Simulation summary

Calculations on ZrNbRu2Si2 (Pm) (uniaxially strained by -2% along [100]) with PET-MAD-S 1.6 (machine-learned potential) yield an energy relative to the unstrained cell of 4.711 meV/atom and a uniaxial stress, positive in tension of -4.904 GPa. Calculations on In2Ga2As3P (P3m1) ((10-10)-plane biaxial strain: +1%) with PET-OMAD-S (machine-learned potential) yield an energy relative to the unstrained cell of 1.814 meV/atom and a mean in-plane stress, positive in tension of 1.163 GPa. Calculations on MgZnO2 (P4mm) (uniaxial strain ∥ [001]: +1.5%, transverse dimensions constant) with PET-OMAD-S (machine-learned potential) yield an energy relative to the unstrained cell of 1.694 meV/atom and a uniaxial stress, positive in tension of 3.650 GPa. With PBEsol, we obtain for a sheet of SnPtSe4 (+1% biaxial strain in its plane) an energy relative to the unstrained cell of 2.169 meV/atom and a mean in-plane stress, positive in tension of 0.839 N/m. Calculations on Cd6S2SeTe3 (Cm) (+2% biaxial strain in (001), no Poisson relaxation) with Stillinger-Weber (force field) yield an energy relative to the unstrained cell of 8.252 meV/atom and a mean in-plane stress, positive in tension of 2.163 GPa. Calculations on InGaO3 (R3c) (uniaxially strained by +1.6% along [11-20]) with SevenNet-l3i5 (machine-learned potential) yield an energy relative to the unstrained cell of 1.837 meV/atom and a uniaxial stress, positive in tension of 3.229 GPa. Calculations on Fe8Co5Ni3 (P2/m) (+1.6% biaxial strain in (001), no Poisson relaxation) with MACE-MPA-0 (machine-learned potential) (remark: doubtful: it relaxed to a cell whose proportions differ from the given one's by over 8%) yield an energy relative to the unstrained cell of 7.853 meV/atom and a mean in-plane stress, positive in tension of 6.502 GPa. With PBEsol, we obtain for MoSn2 (P6222) ((0001)-plane biaxial strain: -1.6%) an energy relative to the unstrained cell of 8.430 meV/atom and a mean in-plane stress, positive in tension of -4.581 GPa. With PET-OMat-S (machine-learned potential), we obtain for NiFe (P4/nmm) ((110)-plane biaxial strain: +2%) an energy relative to the unstrained cell of 2.693 meV/atom and a mean in-plane stress, positive in tension of 1.866 GPa. With PBE, we obtain for stannite-type CZTSe ((100)-plane biaxial strain: +1.5%) an energy relative to the unstrained cell of 2.098 meV/atom and a mean in-plane stress, positive in tension of 0.941 GPa. With PET-OMat-S (machine-learned potential), we obtain for HfZrMo4N6 (P3m1) ((0001)-plane biaxial strain: -0.8%) an energy relative to the unstrained cell of 1.903 meV/atom and a mean in-plane stress, positive in tension of -3.651 GPa. With GFN1-xTB (tight binding), we obtain for SnSi2Ge3 (I-4m2) (+2.4% [100]/[001] shear strain) an energy relative to the unstrained cell of 1.588 meV/atom and a shear stress of 0.872 GPa. Calculations on chalcopyrite CuInSe2 (I-42d) (+0.75% shear strain between [100] and [001]) with PBEsol yield an energy relative to the unstrained cell of 0.135 meV/atom. With PBEsol, we obtain for BaB2ZrO6 (R-3) ((0001)-plane biaxial strain: -2%) an energy relative to the unstrained cell of 6.473 meV/atom and a mean in-plane stress, positive in tension of -3.740 GPa. With MACE-MPA-0 (machine-learned potential), we obtain for FeGeSi (Fmmm) ((001)-plane biaxial strain: -1.5%) an energy relative to the unstrained cell of 5.425 meV/atom and a mean in-plane stress, positive in tension of -4.473 GPa. Calculations on HfSnO4 (Cmmm) (uniaxial strain ∥ [001]: +1%, transverse dimensions constant) with PBE yield an energy relative to the unstrained cell of 1.452 meV/atom and a uniaxial stress, positive in tension of 4.043 GPa.